With HSE, we obtain for the C_Al–Zr_Al center in corundum (alumina) (charge -1, spin 1/2, about C1 symmetry, nucleus: Al with 6 O at 1.81 to 2.04 Å, 3.13 Å from the atom with the most spin) (remark: this charge is never the stable one) a ²⁷Al C_Q of 3.82 MHz, an EFG asymmetry parameter η of 0.65, a N↑ − N↓ in the atom's Voronoi cell of 0.007 electrons, a local s-channel spin population (PAW-sphere projection) of 0.002 electrons, a l = 1 component of the spin population in the atom's PAW sphere of 0.003 electrons and an integrated d spin density inside the atomic PAW sphere of 0.001 electrons.